Relaxed structures from a DFT study of Si on Ga's site at the P core of the Lomer edge dislocation in GaP (F-43m)

They can include metastable forms and reference structures, such as a clean host or a free molecule. Learned potentials proposed many of the starting structures, and made any amorphous part.

The defect in the dipole's cell (Ga279P280Si, net moment 1 μB), relaxed in r2SCAN:
560
Lattice="19.1433 -19.3605 -1.9294 19.1434 19.3605 1.9258 0 0 15.4207" pbc="T T T"
Ga 19.167 -17.301 -0.001
P 17.367 -15.86 -0.003
P 21.181 -15.92 -0.002
Ga 19.657 -11.769 -0.002
Ga 23.491 -11.808 -0.002
Ga 15.907 -11.674 -0.004
Ga 12.124 -11.515 -0.016
P 25.49 -10.462 -0.003
P 21.593 -10.386 -0.002
P 14.063 -10.28 0.012
P 17.816 -10.338 0
P 10.207 -10.244 -0.002
Ga 8.295 -6.409 -0.002
Ga 12.12 -6.409 -0.002
Ga 15.871 -6.31 -0.001
Ga 19.595 -6.22 -0.002
Ga 23.455 -6.206 -0.003
Ga 27.382 -6.136 -0.003
Ga 31.32 -6.136 -0.003
P 10.207 -5.158 -0.001
P 6.459 -5.022 -0.001
P 13.956 -5.022 -0.001
P 17.657 -4.842 -0.001
P 21.472 -4.827 -0.002
P 25.361 -4.771 -0.003
P 33.341 -4.771 -0.004
P 29.351 -4.674 -0.004
Ga 8.997 -1.187 -0.001
Ga 11.418 -1.187 -0.001
Ga 5.323 -0.789 0
Ga 15.091 -0.789 -0.001
Ga 1.468 -0.713 0
Ga 18.948 -0.713 -0.001
Ga 22.834 -0.668 -0.002
Ga 35.868 -0.668 -0.003
Ga 26.785 -0.565 0.004
Ga 31.917 -0.566 0.004
P 18.786 -18.647 1.926
Ga 21.387 -14.553 1.925
Ga 17.573 -14.505 1.926
P 23.399 -13.204 1.925
P 19.532 -13.135 1.926
P 15.81 -12.995 1.926
Ga 10.207 -8.951 1.927
Ga 14.064 -8.967 1.926
Ga 17.824 -8.996 1.926
Ga 21.601 -8.996 1.925
Ga 25.484 -9.03 1.925
P 8.272 -7.699 1.927
P 12.142 -7.699 1.927
P 15.944 -7.629 1.926
P 19.69 -7.59 1.926
P 23.533 -7.612 1.925
P 27.415 -7.572 1.925
Ga 10.207 -3.878 1.927
Ga 6.577 -3.712 1.927
Ga 13.839 -3.712 1.927
Ga 17.466 -3.483 1.926
Ga 21.29 -3.451 1.925
Ga 25.233 -3.371 1.924
Ga 33.47 -3.371 1.923
Ga 29.351 -3.239 1.923
P 8.451 -2.426 1.927
P 11.963 -2.427 1.927
P 4.917 -2.127 1.928
P 15.498 -2.127 1.926
P 19.286 -2.065 1.926
P 23.149 -2.032 1.925
P 35.553 -2.032 1.924
P 27.161 -1.926 1.923
P 31.541 -1.927 1.923
Ga 7.858 1.832 1.927
Ga 12.557 1.832 1.927
Ga 3.884 2.014 1.928
Ga 16.531 2.014 1.926
Ga 20.391 2.059 1.927
Ga 24.163 2.117 1.925
Ga 34.539 2.117 1.924
Ga 27.693 2.558 1.948
Ga 31.008 2.557 1.946
P 10.207 2.983 1.927
P 5.988 3.33 1.927
P 14.427 3.329 1.927
P 18.378 3.44 1.926
P 22.191 3.501 1.925
P 25.759 3.767 1.921
P 32.942 3.766 1.92
Ga 8.268 7.413 1.927
Ga 12.147 7.413 1.927
Ga 16.067 7.553 1.927
Ga 19.901 7.592 1.926
Ga 23.65 7.686 1.923
Ga 27.433 7.846 1.911
P 10.207 8.877 1.927
P 14.068 8.899 1.926
P 17.965 8.974 1.926
P 21.742 9.023 1.927
P 25.495 9.081 1.938
Ga 19.963 13.141 1.926
Ga 23.688 13.05 1.925
Ga 16.103 13.154 1.926
P 18.087 14.534 1.926
P 21.901 14.518 1.926
P 29.351 4.141 1.976
P 14.063 -10.28 3.841
Ga 19.167 -17.301 3.853
P 17.367 -15.86 3.855
P 21.181 -15.92 3.853
Ga 19.657 -11.769 3.853
Ga 23.491 -11.808 3.853
Ga 15.907 -11.674 3.856
Ga 12.125 -11.515 3.868
P 25.49 -10.462 3.852
P 21.593 -10.386 3.852
P 17.816 -10.338 3.853
P 10.208 -10.244 3.855
Ga 8.295 -6.409 3.856
Ga 12.12 -6.409 3.856
Ga 15.87 -6.31 3.854
Ga 19.595 -6.22 3.853
Ga 23.455 -6.207 3.853
Ga 27.382 -6.135 3.852
Ga 31.32 -6.135 3.852
P 10.207 -5.158 3.855
P 6.459 -5.022 3.855
P 13.956 -5.022 3.854
P 17.657 -4.842 3.853
P 21.471 -4.827 3.853
P 25.361 -4.77 3.853
P 33.341 -4.771 3.852
P 29.351 -4.672 3.852
Ga 8.997 -1.187 3.855
Ga 11.418 -1.187 3.855
Ga 5.323 -0.789 3.855
Ga 15.091 -0.789 3.854
Ga 1.468 -0.714 3.855
Ga 18.947 -0.714 3.854
Ga 22.834 -0.67 3.853
Ga 35.869 -0.669 3.852
Ga 26.773 -0.591 3.853
Ga 31.928 -0.591 3.853
P 7.425 0.515 3.855
P 12.99 0.515 3.854
P 3.518 0.667 3.856
P 16.897 0.667 3.854
P 20.773 0.713 3.854
P 24.654 0.793 3.853
P 34.049 0.794 3.852
P 28.235 1.275 3.853
P 30.465 1.275 3.851
Ga 10.207 4.449 3.854
Ga 6.148 4.713 3.855
Ga 14.267 4.713 3.854
Ga 18.171 4.807 3.854
Ga 21.986 4.855 3.854
Ga 25.668 5.066 3.853
Ga 33.032 5.065 3.853
Si 29.351 5.329 3.853
P 8.246 5.967 3.854
P 12.169 5.967 3.854
P 16.159 6.156 3.854
P 20.026 6.225 3.853
P 23.747 6.367 3.853
P 27.485 6.528 3.853
P 31.216 6.528 3.852
Ga 10.208 10.322 3.854
Ga 14.074 10.33 3.854
Ga 17.957 10.364 3.854
Ga 21.734 10.365 3.853
Ga 25.494 10.393 3.853
P 16.025 11.749 3.854
P 23.614 11.732 3.853
P 12.143 11.788 3.854
P 19.868 11.77 3.854
Ga 18.269 15.91 3.854
Ga 22.092 15.878 3.854
P 20.272 17.296 3.853
P 29.35 4.141 5.73
P 18.786 -18.647 5.781
Ga 21.397 -14.553 5.781
Ga 17.593 -14.504 5.783
P 23.405 -13.203 5.78
P 19.547 -13.133 5.781
P 15.839 -12.996 5.783
Ga 10.207 -8.957 5.79
Ga 14.06 -8.979 5.776
Ga 17.823 -8.997 5.781
Ga 21.601 -8.996 5.78
Ga 25.484 -9.03 5.78
P 8.272 -7.704 5.781
P 12.142 -7.703 5.781
P 15.94 -7.635 5.776
P 19.689 -7.591 5.78
P 23.533 -7.612 5.78
P 27.415 -7.572 5.78
Ga 10.207 -3.879 5.783
Ga 6.576 -3.713 5.783
Ga 13.839 -3.713 5.782
Ga 17.466 -3.483 5.781
Ga 21.29 -3.451 5.781
Ga 25.232 -3.371 5.782
Ga 33.47 -3.371 5.781
Ga 29.351 -3.24 5.782
P 8.451 -2.427 5.782
P 11.963 -2.427 5.782
P 4.917 -2.128 5.783
P 15.498 -2.127 5.781
P 19.286 -2.065 5.781
P 23.149 -2.032 5.781
P 35.553 -2.032 5.78
P 27.161 -1.926 5.782
P 31.541 -1.927 5.782
Ga 7.858 1.832 5.782
Ga 12.557 1.832 5.782
Ga 3.884 2.014 5.783
Ga 16.531 2.014 5.781
Ga 20.391 2.059 5.781
Ga 24.163 2.118 5.781
Ga 34.539 2.118 5.78
Ga 27.693 2.557 5.759
Ga 31.007 2.557 5.757
P 10.207 2.983 5.782
P 5.988 3.33 5.782
P 14.427 3.329 5.782
P 18.377 3.441 5.782
P 22.191 3.5 5.783
P 25.759 3.767 5.785
P 32.942 3.766 5.785
Ga 8.268 7.412 5.782
Ga 12.147 7.412 5.782
Ga 16.067 7.552 5.781
Ga 19.901 7.592 5.781
Ga 23.65 7.687 5.783
Ga 27.434 7.846 5.795
P 10.208 8.877 5.782
P 14.069 8.898 5.782
P 17.965 8.974 5.781
P 21.742 9.023 5.78
P 25.495 9.081 5.768
Ga 19.963 13.14 5.781
Ga 23.688 13.05 5.781
Ga 16.103 13.154 5.781
P 18.087 14.534 5.781
P 21.901 14.518 5.781
Ga 19.17 -17.301 7.709
P 17.372 -15.86 7.709
P 21.184 -15.92 7.708
Ga 19.662 -11.767 7.709
Ga 23.494 -11.807 7.708
Ga 15.912 -11.67 7.71
Ga 12.145 -11.508 7.716
P 25.491 -10.461 7.708
P 21.597 -10.385 7.709
P 10.207 -10.256 7.71
P 14.077 -10.265 7.709
P 17.822 -10.336 7.709
Ga 8.294 -6.413 7.711
Ga 12.121 -6.412 7.71
Ga 15.869 -6.315 7.706
Ga 19.595 -6.221 7.708
Ga 23.455 -6.206 7.708
Ga 27.382 -6.136 7.708
Ga 31.32 -6.136 7.708
P 10.207 -5.161 7.709
P 6.459 -5.024 7.709
P 13.956 -5.024 7.709
P 17.656 -4.845 7.707
P 21.471 -4.827 7.708
P 25.361 -4.771 7.709
P 33.341 -4.771 7.708
P 29.351 -4.674 7.709
Ga 8.997 -1.188 7.71
Ga 11.418 -1.188 7.71
Ga 5.323 -0.789 7.71
Ga 15.091 -0.789 7.709
Ga 1.468 -0.714 7.711
Ga 18.947 -0.714 7.709
Ga 22.834 -0.668 7.708
Ga 35.868 -0.668 7.707
Ga 26.785 -0.565 7.701
Ga 31.917 -0.565 7.701
P 7.425 0.515 7.71
P 12.99 0.515 7.71
P 3.518 0.667 7.711
P 16.896 0.667 7.709
P 20.772 0.714 7.709
P 24.653 0.796 7.709
P 34.049 0.796 7.708
P 28.235 1.316 7.697
P 30.466 1.316 7.695
Ga 10.208 4.45 7.71
Ga 6.151 4.713 7.71
Ga 14.264 4.713 7.709
Ga 18.162 4.807 7.709
Ga 21.965 4.857 7.71
Ga 25.652 5.087 7.715
Ga 33.049 5.086 7.714
Ga 29.351 5.376 7.708
P 8.247 5.967 7.71
P 12.168 5.967 7.709
P 16.153 6.157 7.709
P 20.011 6.227 7.709
P 23.719 6.365 7.71
P 27.414 6.565 7.713
P 31.288 6.565 7.713
Ga 10.208 10.322 7.709
Ga 14.074 10.33 7.709
Ga 17.957 10.364 7.709
Ga 21.735 10.364 7.708
Ga 25.498 10.381 7.702
P 16.025 11.749 7.709
P 23.619 11.726 7.703
P 12.143 11.788 7.709
P 19.868 11.77 7.708
Ga 18.269 15.91 7.709
Ga 22.092 15.877 7.709
P 20.272 17.296 7.709
P 18.788 -18.647 9.636
Ga 21.398 -14.553 9.636
Ga 17.593 -14.503 9.636
P 23.406 -13.203 9.636
P 19.549 -13.133 9.636
P 15.84 -12.995 9.637
Ga 10.207 -8.962 9.637
Ga 14.069 -8.968 9.637
Ga 17.826 -8.995 9.637
Ga 21.603 -8.994 9.636
Ga 25.486 -9.029 9.636
P 8.272 -7.705 9.637
P 12.142 -7.705 9.637
P 15.947 -7.627 9.637
P 19.692 -7.589 9.636
P 23.535 -7.61 9.637
P 27.416 -7.571 9.637
Ga 10.207 -3.881 9.637
Ga 6.576 -3.714 9.637
Ga 13.839 -3.715 9.637
Ga 17.465 -3.486 9.636
Ga 21.29 -3.451 9.636
Ga 25.236 -3.364 9.633
Ga 33.466 -3.365 9.633
Ga 29.351 -3.231 9.632
P 8.451 -2.429 9.637
P 11.963 -2.429 9.637
P 4.917 -2.128 9.638
P 15.498 -2.128 9.636
P 19.285 -2.067 9.636
P 23.149 -2.031 9.636
P 35.553 -2.031 9.634
P 27.164 -1.915 9.631
P 31.538 -1.915 9.63
Ga 7.859 1.832 9.637
Ga 12.556 1.832 9.637
Ga 3.886 2.013 9.638
Ga 16.529 2.013 9.636
Ga 20.388 2.059 9.637
Ga 24.163 2.122 9.638
Ga 34.539 2.122 9.637
Ga 27.7 2.568 9.638
Ga 31.001 2.567 9.636
P 10.207 2.983 9.637
P 5.99 3.33 9.637
P 14.425 3.329 9.637
P 18.374 3.441 9.637
P 22.186 3.501 9.637
P 25.757 3.768 9.638
P 32.944 3.768 9.638
P 29.351 4.116 9.626
Ga 8.269 7.413 9.637
Ga 12.146 7.413 9.637
Ga 16.065 7.553 9.637
Ga 19.897 7.594 9.637
Ga 23.646 7.69 9.637
Ga 27.413 7.853 9.642
P 10.207 8.878 9.637
P 14.067 8.9 9.637
P 17.961 8.976 9.637
P 21.736 9.025 9.636
P 25.481 9.096 9.635
Ga 23.689 13.046 9.633
Ga 19.963 13.14 9.636
Ga 16.103 13.154 9.637
P 18.087 14.534 9.636
P 21.902 14.516 9.634
Ga 19.17 -17.301 11.563
P 17.372 -15.86 11.563
P 21.184 -15.92 11.563
Ga 19.662 -11.767 11.563
Ga 23.494 -11.807 11.563
Ga 15.912 -11.671 11.563
Ga 12.145 -11.508 11.557
P 25.491 -10.461 11.563
P 21.597 -10.385 11.563
P 10.207 -10.256 11.564
P 14.077 -10.265 11.565
P 17.822 -10.336 11.564
Ga 8.294 -6.412 11.564
Ga 12.121 -6.412 11.563
Ga 15.869 -6.314 11.568
Ga 19.595 -6.22 11.564
Ga 23.458 -6.203 11.563
Ga 27.383 -6.131 11.563
Ga 31.319 -6.131 11.563
P 10.207 -5.161 11.565
P 6.459 -5.023 11.566
P 13.956 -5.024 11.565
P 17.656 -4.844 11.566
P 21.472 -4.826 11.564
P 25.363 -4.764 11.563
P 33.339 -4.764 11.563
P 29.351 -4.665 11.563
Ga 8.997 -1.188 11.564
Ga 11.418 -1.188 11.564
Ga 5.324 -0.79 11.565
Ga 15.091 -0.789 11.564
Ga 1.469 -0.714 11.565
Ga 18.947 -0.715 11.563
Ga 22.834 -0.667 11.564
Ga 35.868 -0.667 11.562
Ga 26.785 -0.573 11.563
Ga 31.917 -0.573 11.563
P 7.425 0.515 11.565
P 12.989 0.515 11.564
P 3.519 0.666 11.566
P 16.896 0.667 11.564
P 20.771 0.713 11.564
P 24.653 0.795 11.563
P 34.049 0.795 11.562
P 28.234 1.298 11.564
P 30.466 1.297 11.562
Ga 10.208 4.449 11.565
Ga 6.152 4.713 11.565
Ga 14.263 4.713 11.564
Ga 18.16 4.808 11.564
Ga 21.965 4.858 11.564
Ga 25.654 5.091 11.563
Ga 33.047 5.091 11.563
Ga 29.351 5.357 11.563
P 8.248 5.967 11.565
P 12.167 5.967 11.565
P 16.152 6.157 11.564
P 20.01 6.227 11.564
P 23.718 6.366 11.564
P 27.419 6.564 11.563
P 31.283 6.564 11.562
Ga 10.208 10.323 11.565
Ga 14.073 10.331 11.565
Ga 17.955 10.366 11.565
Ga 21.732 10.365 11.564
Ga 25.49 10.392 11.564
P 23.611 11.734 11.564
P 12.143 11.79 11.566
P 16.024 11.75 11.565
P 19.866 11.771 11.564
Ga 18.268 15.91 11.564
Ga 22.093 15.874 11.564
P 20.273 17.294 11.564
P 18.786 -18.646 13.491
Ga 21.397 -14.553 13.491
Ga 17.593 -14.504 13.489
P 23.405 -13.204 13.491
P 19.547 -13.134 13.491
P 15.839 -12.996 13.49
Ga 10.207 -8.956 13.484
Ga 14.06 -8.979 13.498
Ga 17.824 -8.997 13.492
Ga 21.601 -8.995 13.491
Ga 25.485 -9.029 13.49
P 8.272 -7.703 13.493
P 12.142 -7.703 13.493
P 15.94 -7.634 13.497
P 19.69 -7.59 13.492
P 23.534 -7.611 13.49
P 27.416 -7.571 13.489
Ga 10.207 -3.878 13.491
Ga 6.576 -3.713 13.492
Ga 13.839 -3.713 13.492
Ga 17.467 -3.483 13.492
Ga 21.29 -3.45 13.491
Ga 25.236 -3.364 13.493
Ga 33.466 -3.365 13.492
Ga 29.351 -3.232 13.493
P 8.451 -2.427 13.492
P 11.963 -2.427 13.492
P 4.917 -2.127 13.493
P 15.498 -2.127 13.492
P 19.287 -2.065 13.492
P 23.149 -2.03 13.492
P 35.552 -2.03 13.49
P 27.164 -1.915 13.495
P 31.538 -1.915 13.495
Ga 7.859 1.832 13.492
Ga 12.556 1.832 13.492
Ga 3.886 2.013 13.493
Ga 16.529 2.013 13.491
Ga 20.388 2.059 13.491
Ga 24.163 2.122 13.489
Ga 34.538 2.122 13.488
Ga 27.7 2.568 13.49
Ga 31.001 2.567 13.488
P 10.207 2.983 13.492
P 5.99 3.33 13.493
P 14.425 3.329 13.492
P 18.374 3.441 13.492
P 22.186 3.501 13.491
P 25.757 3.768 13.488
P 32.944 3.768 13.488
P 29.351 4.117 13.501
Ga 8.269 7.413 13.492
Ga 12.146 7.412 13.492
Ga 16.065 7.553 13.492
Ga 19.897 7.593 13.491
Ga 23.646 7.69 13.49
Ga 27.413 7.853 13.483
P 10.208 8.878 13.492
P 14.067 8.899 13.492
P 17.961 8.975 13.492
P 21.736 9.025 13.492
P 25.481 9.096 13.492
Ga 23.689 13.046 13.494
Ga 19.963 13.14 13.492
Ga 16.101 13.157 13.492
P 18.087 14.535 13.492
P 21.902 14.516 13.493
P 7.425 0.515 15.42
P 12.99 0.515 15.42
P 3.518 0.667 15.421
P 16.897 0.667 15.419
P 20.772 0.714 15.419
P 24.653 0.796 15.418
P 34.049 0.796 15.417
P 28.235 1.317 15.43
P 30.466 1.316 15.429
Ga 10.208 4.449 15.42
Ga 6.151 4.713 15.42
Ga 14.264 4.713 15.42
Ga 18.162 4.807 15.419
Ga 21.965 4.857 15.417
Ga 25.652 5.087 15.412
Ga 33.049 5.086 15.411
Ga 29.351 5.376 15.42
P 8.247 5.967 15.42
P 12.168 5.967 15.42
P 16.153 6.157 15.42
P 20.011 6.227 15.419
P 23.719 6.365 15.417
P 27.414 6.565 15.413
P 31.288 6.565 15.412
Ga 10.208 10.323 15.42
Ga 14.074 10.331 15.419
Ga 17.957 10.365 15.419
Ga 21.735 10.364 15.419
Ga 25.498 10.381 15.425
P 16.025 11.749 15.419
P 23.619 11.726 15.424
P 12.143 11.79 15.419
P 19.868 11.77 15.42
Ga 18.268 15.911 15.42
Ga 22.091 15.878 15.419
P 20.272 17.296 15.419
